Simulation summary

1. non-crystalline Al0.54Si0.28Ti0.18O1.73: r2SCAN+rVV10 (remark: a learned potential made the glass) mass density ρ_m 3.028 g/cm³, elastic modulus 113.593 GPa, mean cationic coordination number ⟨CN⟩ 4.459, mean bond length ⟨d⟩ 1.781 angstrom, formation energy -3.129 eV atom⁻¹
2. non-crystalline Bi0.5Pb0.5O1.25: r2SCAN+rVV10 (remark: a learned potential made the glass; the cells have voids; this method failed its lab check; its conductivities tend to be low) Allen–Feldman thermal conductivity κ_AF at T = 100 K 0.202 W/mK, Allen–Feldman thermal conductivity κ_AF at T = 150 K 0.259 W/mK, Allen–Feldman thermal conductivity κ_AF at T = 200 K 0.299 W/mK, Allen–Feldman thermal conductivity κ_AF at T = 250 K 0.327 W/mK, Allen–Feldman thermal conductivity κ_AF at T = 400 K 0.367 W/mK, Allen–Feldman thermal conductivity κ_AF at T = 500 K 0.379 W/mK
3. non-crystalline Sn0.77Zn0.13W0.1O1.97: r2SCAN+rVV10 (remark: a learned potential made the glass; this method failed its lab check; its conductivities tend to be low) Allen–Feldman thermal conductivity κ_AF at T = 600 K 0.833 W/mK
4. amorphous Al55Si45 oxynitride with 19% N: r2SCAN (remark: a learned potential made the glass) formation energy -2.610 eV atom⁻¹